According to HSE, cubic RbCaH3 [Pm-3m, cubic] has a ν (Hill average) of 0.185, a longitudinal sound velocity v_l (polycrystalline) of 4.737 km s⁻¹, a transverse sound velocity v_t of the polycrystalline aggregate of 2.944 km s⁻¹ and a Debye temperature from elastic constants of 364.8 K.

According to r²SCAN, antifluorite K2ReBr6 [Fm-3m, cubic] (remark: not the ground state) has a ν (Hill average) of 0.283, a longitudinal sound velocity v_l (polycrystalline) of 2.459 km s⁻¹, a transverse sound velocity v_t of the polycrystalline aggregate of 1.352 km s⁻¹ and a Debye temperature from elastic constants of 142.0 K.

According to r²SCAN, cubic Be6NiO8 [Fm-3m, cubic] has a ν (Hill average) of 0.251, a longitudinal sound velocity v_l (polycrystalline) of 10.06 km s⁻¹, a transverse sound velocity v_t of the polycrystalline aggregate of 5.802 km s⁻¹ and a Debye temperature from elastic constants of 1020 K.

At the DFT-LDA level, cubic Bi5Se8 [F-43m, cubic] shows a ν (Hill average) of 0.436, a longitudinal sound velocity v_l (polycrystalline) of 2.374 km s⁻¹, a transverse sound velocity v_t of the polycrystalline aggregate of 0.800 km s⁻¹ and a Debye temperature from elastic constants of 85.33 K.